DFT results

(112̄0) GaInS₃ surface (space group R3c), d_slab = 12.7 Å / HSE06@PBE / electron affinity (EA) 4.85 eV